Formula	System	Functional	Shortest bond length from Ce to the ligand's O [Å]	Longest bond length from Ce to the ligand's O [Å]	Shortest bond length from Ce to water [Å]	Longest bond length from Ce to water [Å]
Ce(O2)(H2O)7²⁺ (aq)	distorted tricapped trigonal prismatic, singlet, ligand bound by 2 O; ligand, in any protonation state: peroxide	B3LYP-D4/C-PCM with no outer waters	2.140	2.147	2.522	2.619